- orthorhombic YBiOS2 [Ima2, #46]: LDA (VWN) calculated minimum vertical band gap 1.664 eV
- Ga3Al2P5 [I-4m2]: HSE06 calculated minimum vertical band gap 2.399 eV
- C40 CrSi2 [P6222], -3% biaxial strain in the (0001) plane: HSE06 calculated minimum vertical band gap 1.742 eV, E(ε) − E(0) 34.32 meV per atom, average in-plane stress (tensile positive) -17.02 GPa [experimental value: unstrained CrSi2 (P6222): smallest direct gap 0.67 eV (optical absorption)]
- monoclinic ordered CuGaS0.5Te1.5 [C2, #5], +2% biaxial strain in the (001) plane: HSE06 calculated minimum vertical band gap 1.268 eV, E(ε) − E(0) 5.920 meV per atom, average in-plane stress (tensile positive) 1.833 GPa
- rhombohedral MgCd5Se6 [R3, #146]: HISS+SOC calculated minimum vertical band gap 2.116 eV
- triclinic CuAgGa2Se2Te2 [P1, #1]: r2SCAN calculated minimum vertical band gap 0.593 eV
- monoclinic CsMgAuSe2 [P2/c, #13]: HSE06 calculated minimum vertical band gap 3.101 eV
- rhombohedral ordered In1.5Ga0.5S3 [R3, #146]: PBE0 calculated minimum vertical band gap 2.284 eV
- rhombohedral ordered Sc0.4In0.2Al0.4N [R3m, #160]: HISS calculated minimum vertical band gap 3.474 eV
- tetragonal CsNbO3 [P4mm, #99]: PBEsol calculated minimum vertical band gap 2.609 eV
- rhombohedral CS2 [R-3c, #167]: B3PW91 calculated minimum vertical band gap 4.352 eV
- orthorhombic Mg2CdSe2Te [Cmc21, #36], -2% uniaxial strain along [100]: TASK calculated minimum vertical band gap 3.645 eV
- tetragonal Tl2CdGeS4 [I-42m, #121]: HSE06 calculated minimum vertical band gap 1.643 eV, directional harmonic mean hole mass ⟨1/mh*⟩⁻¹ 0.796 m_0
- triclinic CdScAlSe3Te [P1, #1]: M06 calculated minimum vertical band gap 3.307 eV
- tetragonal ordered Sc0.5Al0.5N [I41/amd, #141]: PBEsol calculated minimum vertical band gap 0.966 eV
- rhombohedral Ca2CdSO6 [R-3, #148]: B3LYP calculated minimum vertical band gap 4.337 eV
- monoclinic MgPb2SnTe4 [P2/m, #10]: TPSS calculated minimum vertical band gap 0.481 eV
- orthorhombic YSc4InN6 [Pmmm, #47]: HSE06 calculated minimum vertical band gap 1.485 eV
- tetragonal HfSiO4 [I41/a, #88], on the lattice of HfGeO4: HSE06 calculated minimum vertical band gap 6.545 eV
- tetragonal Sr2Cu2SSeF2 [P4mm, #99]: r2SCAN calculated minimum vertical band gap 1.895 eV
- cubic PtN2 [Pa-3, #205]: HSE06 calculated minimum vertical band gap 2.693 eV
- tetragonal BaMgZrSe4 [P4/nbm, #125]: RS-DDH calculated minimum vertical band gap 3.825 eV
- CuAu-type CuInS2, +3% biaxial strain in the (100) plane: HSE06 calculated minimum vertical band gap 1.003 eV, E(ε) − E(0) 14.87 meV per atom, average in-plane stress (tensile positive) 3.591 GPa [experimental value: unstrained CuInS2 (chalcopyrite, I-42d): band gap 1.55 eV]
- Ruddlesden-Popper Ba2ZrO4, -3% biaxial strain in the (001) plane: rVV10 calculated minimum vertical band gap 3.394 eV
- MgAg2SiS4 [P-42m]: PBEsol calculated minimum vertical band gap 1.527 eV
- rhombohedral B7P2Bi3Sb2 [R3m, #160]: PBEsol (remark: doubtful: the gap is so narrow that the bands may be crossed or inverted) calculated minimum vertical band gap 0.109 eV
- Ca2AgO6I [R3], +1.5% uniaxial strain along [1-100]: DD-r2SCANH calculated minimum vertical band gap 4.181 eV
- monoclinic ordered Ca2CdSb0.5As0.5Bi [Cm, #8], on the lattice of Ca4Zn2SbAsBi2: GW (G₀W₀@r2SCAN) calculated minimum vertical band gap 1.093 eV
- monoclinic ZnAl2SnN4 [Pm, #6]: r2SCANh calculated minimum vertical band gap 2.016 eV
- In2GaP3 [P3m1], -2.25% biaxial strain in the (0001) plane: HSE06 calculated minimum vertical band gap 1.510 eV
- CdMg7O8 [P3m1]: HSE06 calculated minimum vertical band gap 4.250 eV
- tetragonal CaMgSF2 [P4mm, #99], on the lattice of SrMgSF2: mTASK calculated minimum vertical band gap 5.890 eV